Calculated properties

r2SCAN+rVV10 predicts that Rb4Ga2S5 in P-1, triclinic has a nearest-neighbour Ga–S distance of 2.20 Å and a nearest-neighbour Rb–S distance of 3.16 Å.
r2SCAN predicts that Mg14NiGa in Amm2, orthorhombic has a nearest-neighbour Mg–Ni distance of 2.79 Å, a nearest-neighbour Mg–Ga distance of 2.84 Å and a shortest Mg–Mg distance of 2.95 Å.
r2SCAN gives Na2BaNiH8 in P-3m1 a nearest-neighbour Ni–H distance of 1.49 Å, a nearest-neighbour Na–H distance of 2.16 Å and a nearest-neighbour Ba–H distance of 2.84 Å.
r2SCAN gives Ac4RhIr2 in C2/m, monoclinic a nearest-neighbour Ac–Ir distance of 2.90 Å and a nearest-neighbour Ac–Rh distance of 3.06 Å.
r2SCAN predicts that TlLaO in P4/nmm has a nearest-neighbour La–O distance of 2.37 Å and a shortest Tl–Tl distance of 3.30 Å.
r2SCAN predicts that Ta5Nb4Pd2 in C2/m, monoclinic has a nearest-neighbour Ta–Pd distance of 2.74 Å, a nearest-neighbour Ta–Nb distance of 2.80 Å and a shortest Ta–Ta distance of 2.81 Å.
r2SCAN+rVV10 predicts that Cs2Hg2MnCl4 in I4/mmm, tetragonal has a nearest-neighbour Mn–Cl distance of 2.46 Å, a nearest-neighbour Hg–Mn distance of 2.88 Å and a nearest-neighbour Cs–Cl distance of 3.54 Å.
r2SCAN gives CaLa12In3 in P4/mmm a shortest La–La distance of 3.55 Å, a nearest-neighbour La–In distance of 3.59 Å and a nearest-neighbour Ca–La distance of 3.62 Å.
r2SCAN predicts that HfRhPtZn in F-43m, cubic has a nearest-neighbour Hf–Pt distance of 2.73 Å, a nearest-neighbour Hf–Rh distance of 2.73 Å and a nearest-neighbour Rh–Zn distance of 2.73 Å.
r2SCAN predicts that SrMg2ZnSn in I4mm, tetragonal has a nearest-neighbour Zn–Sn distance of 2.66 Å, a nearest-neighbour Mg–Zn distance of 2.83 Å and a nearest-neighbour Sr–Sn distance of 3.49 Å.
r2SCAN predicts that Zr3Co6Si5 in Pmmn, orthorhombic has a nearest-neighbour Co–Si distance of 2.26 Å, a nearest-neighbour Zr–Co distance of 2.68 Å and a nearest-neighbour Zr–Si distance of 2.73 Å.
r2SCAN+U predicts that layered lithium iron dioxide has a nearest-neighbour Fe–O distance of 2.04 Å and a nearest-neighbour Li–O distance of 2.15 Å.
r2SCAN+rVV10 predicts that Sr3Ce2HfAs6 in C2/m, monoclinic has a nearest-neighbour Hf–As distance of 2.78 Å, a nearest-neighbour Ce–As distance of 2.91 Å and a nearest-neighbour Sr–As distance of 3.11 Å.
r2SCAN+U+rVV10 gives Cu3PdBr8 in C2/m, monoclinic a nearest-neighbour Cu–Br distance of 2.42 Å and a nearest-neighbour Pd–Br distance of 2.44 Å.
r2SCAN predicts that AgScP2O7 in C2, monoclinic has a nearest-neighbour P–O distance of 1.51 Å, a nearest-neighbour Sc–O distance of 2.09 Å and a nearest-neighbour Ag–O distance of 2.33 Å.
r2SCAN+rVV10 gives La4GeAs2Te in P2/m a nearest-neighbour La–As distance of 3.04 Å, a nearest-neighbour La–Ge distance of 3.12 Å and a nearest-neighbour La–Te distance of 3.21 Å.